crystal	system	method	remark	quadrupole coupling C_Q of ¹⁷O [MHz]
InGaZnO$_4$ with an amorphous structure	O atom (bonded to 1 In and 3 Ga; to 1 In and 2 Ga without the defect; 3.19 Å from the defect) at interstitial H (charge +1; as a hydroxyl; nearest metals Zn at 2.2 Å, Zn at 2.4 Å, In at 2.5 Å, Ga at 2.7 Å and Ga at 2.8 Å)	HSE06 on r2SCAN geometries	such values missed their lab check; a learned potential made the glass; the sign means little, as η is near 1	2.82